Calculated properties

* Sc2O2S [P6_3/mmc], (10-10) facet: r2SCAN+rVV10 IP 6.01 eV
* spinel Cu2GeO4, (1 1 0) facet: r²SCAN IP 6.87 eV